* RbSbS3 (P2_1): HSE06's gap, shifted by Allen-Heine-Cardona theory (r2SCAN) and a learned potential's expansion (of a structure that only it relaxed) band gap at 300 K using r2SCAN phonons 2.16 eV